First-principles data

[r2SCAN+rVV10] GaZn3S4Cl (space group I-4): crystallographic density D_x = 3.82 g cm⁻³, energy relative to the most stable decomposition products = 18 meV/atom, cohesive energy E_c = 3.39 eV atom⁻¹
[r2SCAN] half-Heusler SnIrNb: crystallographic density D_x = 11.24 g cm⁻³, energy relative to the most stable decomposition products = -241 meV/atom, cohesive energy E_c = 6.26 eV atom⁻¹
[r2SCAN+rVV10] Al2Ga7Ti8Li2Na (space group P4/nmm): crystallographic density D_x = 4.71 g cm⁻³, energy relative to the most stable decomposition products = 24 meV/atom, cohesive energy E_c = 4.06 eV atom⁻¹, D(E_F) = 0.54 per eV per atom
[r2SCAN] Ni7Ti2 (space group P-31m): crystallographic density D_x = 8.27 g cm⁻³, energy relative to the most stable decomposition products = 20 meV/atom, cohesive energy E_c = 5.05 eV atom⁻¹, D(E_F) = 0.27 per eV per atom
[r2SCAN+rVV10] MoSb2O14S2 (space group R-3): crystallographic density D_x = 4.53 g cm⁻³, cohesive energy E_c = 4.53 eV atom⁻¹
[PBEsol] Sr2CuAs2O8 (space group C2/m): crystallographic density D_x = 4.33 g cm⁻³, energy relative to the most stable decomposition products = 33 meV/atom
[r2SCAN] PtNiCo2 (space group P4/mmm): crystallographic density D_x = 12.75 g cm⁻³, energy relative to the most stable decomposition products = 105 meV/atom, cohesive energy E_c = 4.93 eV atom⁻¹, D(E_F) = 0.74 per eV per atom
[r2SCAN] V6Sr4Ba6O25 (space group P1): crystallographic density D_x = 4.47 g cm⁻³, energy relative to the most stable decomposition products = 25 meV/atom, cohesive energy E_c = 6.00 eV atom⁻¹
[r2SCAN] RhPtLiO4 (space group P4_122): crystallographic density D_x = 7.73 g cm⁻³, energy relative to the most stable decomposition products = -5 meV/atom, cohesive energy E_c = 4.58 eV atom⁻¹
[r2SCAN] NiFeAs4 (space group P2/m): crystallographic density D_x = 7.29 g cm⁻³, energy relative to the most stable decomposition products = -8 meV/atom, cohesive energy E_c = 3.68 eV atom⁻¹, D(E_F) = 0.18 per eV per atom [measured: Fe0.5Ni0.5As2 (alloy, loellingite, Pnnm): density = 7.28 g/cm³]
[r2SCAN] NbO(PO4) (space group P212121): crystallographic density D_x = 3.38 g cm⁻³, energy relative to the most stable decomposition products = -39 meV/atom, cohesive energy E_c = 6.13 eV atom⁻¹
[PBEsol] Zn2PtMg (space group I4/mmm): crystallographic density D_x = 10.01 g cm⁻³, energy relative to the most stable decomposition products = 3 meV/atom, D(E_F) = 0.24 per eV per atom
[r2SCAN] niggliite (SnPt): crystallographic density D_x = 12.82 g cm⁻³, cohesive energy E_c = 5.04 eV atom⁻¹, D(E_F) = 0.344 per eV per atom [measured: density = 13.18 g/cm³ (niggliite, nickeline group)]
[r2SCAN+D4] monoclinic GaTe (space group C2/m): crystallographic density D_x = 5.33 g cm⁻³, energy relative to the most stable decomposition products = -89 meV/atom [measured: density = 5.44 g/cm³ (monoclinic)]
[r2SCAN] Hg2Ag7 (space group P-3m1): crystallographic density D_x = 11.42 g cm⁻³, energy relative to the most stable decomposition products = 44 meV/atom, cohesive energy E_c = 2.29 eV atom⁻¹, D(E_F) = 0.28 per eV per atom
[optB86b-vdW] Cu2LuDyO4 (space group R-3m): crystallographic density D_x = 7.31 g cm⁻³, energy relative to the most stable decomposition products = 24 meV/atom